| Formula | System | Theory | Remark | Infrared band strength per cell for out-of-plane polarisation [km/mol] |
|---|---|---|---|---|
| Si(001)-2×1 with all other surface sites capped by H | band of the wag of GeH2 bonded to two Ge (one mode per cell) at the reacting site after the step Ge2H6(g) → Ge2H5* + H* (at the two atoms of one dimer (bare Ge and bare Ge)), 2.4 nm² per periodic cell | r2SCAN+rVV10 | not checked against measurements; the product may have lower forms | 34 |
| (101) surface of α-cristobalite SiO2 with 4.9 Q³ silanols/nm² | band of the Si-O stretch of OH bonded to Si (mixed with the motion of the slab's own bonds; the higher in wavenumber of 2 such; 2 modes per cell) at the reacting site after the step O-SiMe3* + SiH2Cl2 → O-SiH2Cl* + SiMe3Cl (earlier: SiMe3(NMe2) binds at O-H and loses NMe2 as HNMe2), 1.6 nm² per periodic cell | rev-vdW-DF2 | not checked against measurements; the product may have lower forms | 63 |
| Ru(0001) with no preadsorbed species | band of the antisymmetric deformation of CH3 bonded to three Ru (2 modes per cell) at the reacting site before the step Me* → CH2* + H* (earlier: Me is adsorbed alone), 1.0 nm² per periodic cell | r2SCAN+rVV10 | not checked against measurements | 0.0 |
| β-Si3N4(0001) surface terminated with 6.0 NH2 and 6.0 NH per nm² | band of the antisymmetric Ru-C stretch of CH bonded to two C and Ru (mixed with the skeletal bend at CH bonded to two C and Ru; one mode per cell) at the reacting site after the step Ru(chd)(CO)3 → Ru(chd)(CO)2* + CO (chd = 1,3-cyclohexadiene), 1.5 nm² per periodic cell | GGA-PBEsol | not checked against measurements; the product may have lower forms | 0.0 |